Computed values

Compound; System; Theory; Remark; Common logarithm of the transition-state theory (TST) rate per bond per second in 1 molar etchant at 80 °C
Si-Si bond oxidation of SiH3-SiH3 (silicon cluster model) by H2O2 in aqueous solution; with 2 extra water molecules treated explicitly, 1 mol L⁻¹ etchant, oxidation via a multistep mechanism; PBE0-D3(BJ)/SMD//B3LYP-D4; "this method missed its lab check; the change with temperature is unreliable"; -6.2